Calculated properties

Compound, Symmetry, Method, Remark, Result
arsenopyrite-type FeAsTe, -, r²SCAN, -, pressure coefficient of the band gap dE_g/dP 11.3 meV/GPa; calculated slope of Eg versus the natural logarithm of volume -1.33 eV; calculated dE_g^dir/d ln V -1.33 eV; hydrostatic bulk modulus 117 GPa
HgF, I4/mmm, r²SCAN+rVV10, -, pressure coefficient of the band gap dE_g/dP -155 meV/GPa; calculated slope of Eg versus the natural logarithm of volume 6.78 eV; calculated dE_g^dir/d ln V 0.81 eV; hydrostatic bulk modulus 43.7 GPa
Zn(HSO4)2, P21/c, r²SCAN, -, pressure coefficient of the band gap dE_g/dP 125 meV/GPa; calculated slope of Eg versus the natural logarithm of volume -4.31 eV; calculated dE_g^dir/d ln V -4.31 eV; hydrostatic bulk modulus 34.4 GPa
C16H36Ag2N4O5, C2, r²SCAN+rVV10, -, pressure coefficient of the band gap dE_g/dP 67.7 meV/GPa; calculated slope of Eg versus the natural logarithm of volume -0.86 eV; hydrostatic bulk modulus 12.7 GPa
GaSiS3, P-31m, r²SCAN+rVV10, -, pressure coefficient of the band gap dE_g/dP -90.0 meV/GPa; calculated slope of Eg versus the natural logarithm of volume 2.57 eV; calculated dE_g^dir/d ln V 0.11 eV; hydrostatic bulk modulus 28.6 GPa
BaAs, P-62m, r²SCAN+rVV10, -, pressure coefficient of the band gap dE_g/dP 15.6 meV/GPa; calculated slope of Eg versus the natural logarithm of volume -0.59 eV; calculated dE_g^dir/d ln V 0.61 eV; hydrostatic bulk modulus 37.9 GPa
C4H4O6Pb, P212121, r²SCAN+rVV10, -, pressure coefficient of the band gap dE_g/dP -43.4 meV/GPa; calculated slope of Eg versus the natural logarithm of volume 1.52 eV; hydrostatic bulk modulus 35.1 GPa
Sr2GaSbO6, Fm-3m, r²SCAN, -, pressure coefficient of the band gap dE_g/dP 73.5 meV/GPa; calculated slope of Eg versus the natural logarithm of volume -12.6 eV; calculated dE_g^dir/d ln V -12.6 eV; hydrostatic bulk modulus 171 GPa
tetragonal Ru2Si3, -, r²SCAN, -, pressure coefficient of the band gap dE_g/dP 0.1 meV/GPa; calculated slope of Eg versus the natural logarithm of volume -0.03 eV; calculated dE_g^dir/d ln V -0.03 eV; hydrostatic bulk modulus 216 GPa
Ba2ScGaSe5, Cmc21, r²SCAN+rVV10, -, pressure coefficient of the band gap dE_g/dP -26.5 meV/GPa; calculated slope of Eg versus the natural logarithm of volume 1.12 eV; calculated dE_g^dir/d ln V 1.12 eV; hydrostatic bulk modulus 42.1 GPa
BiAlCrO6, P42nm, r²SCAN, -, "pressure coefficient of the band gap dE_g/dP 3.0 meV/GPa; calculated slope of Eg versus the natural logarithm of volume -0.62 eV; calculated dE_g^dir/d ln V -0.98 eV; normalized volume derivative of the magnetic moment, (V/M)(dM/dV) 0.41; hydrostatic bulk modulus 208 GPa"
scheelite-type HoCrO4, -, r²SCAN+U, 4f levels left out; 4f moments left out, "pressure coefficient of the band gap dE_g/dP -2.4 meV/GPa; calculated slope of Eg versus the natural logarithm of volume 0.39 eV; calculated dE_g^dir/d ln V 0.29 eV; normalized volume derivative of the magnetic moment, (V/M)(dM/dV) 0.32; hydrostatic bulk modulus 164 GPa"
Zn5SeS4, I-4m2, r²SCAN, -, pressure coefficient of the band gap dE_g/dP 58.8 meV/GPa; calculated slope of Eg versus the natural logarithm of volume -4.46 eV; calculated dE_g^dir/d ln V -4.46 eV; hydrostatic bulk modulus 75.7 GPa
Ca2CdO2Cl2, C2/m, r²SCAN, -, pressure coefficient of the band gap dE_g/dP 59.9 meV/GPa; calculated slope of Eg versus the natural logarithm of volume -3.21 eV; calculated dE_g^dir/d ln V -3.49 eV; hydrostatic bulk modulus 53.5 GPa
KN2SO2F5, P21/m, r²SCAN+rVV10, -, pressure coefficient of the band gap dE_g/dP -26.0 meV/GPa; calculated slope of Eg versus the natural logarithm of volume 0.54 eV; calculated dE_g^dir/d ln V 0.01 eV; hydrostatic bulk modulus 20.8 GPa
Ti2Mn2CoRhSi2, P-4m2, r²SCAN, -, pressure coefficient of the band gap dE_g/dP 2.9 meV/GPa; calculated slope of Eg versus the natural logarithm of volume -0.70 eV; calculated dE_g^dir/d ln V -0.59 eV; hydrostatic bulk modulus 239 GPa